DFT results

With DFT (r2SCAN), we obtain for orthorhombic InSbS3(001) (space group Pnma, no. 62) a surface energy of 0.08 J/m2.